orthorhombic cobalt chromate (Cmcm) by r2SCAN+U => modulus of rigidity (G) 47 GPa, Young's modulus 117 GPa
triclinic CuGd3O6 (P-1) by HSE06 => maximum on-site magnetic moment 6.87 μ_B, magnetic polarization J 0.00 T, FM stabilisation energy against the most favourable competing order -2 meV per magnetic atom
hexagonal scandium fluoride (P6/mmm) by r2SCAN+rVV10 => modulus of rigidity (G) 37 GPa, Young's modulus 94 GPa
orthorhombic SbAsS3 (Pnma), Zn_As center by r2SCAN+rVV10, against HSE06's band edges => donor level below the CBM 1.38 eV, E_A − E_V 0.52 eV, ionisation energy of the defect's deepest level with respect to the closer band edge 0.52 eV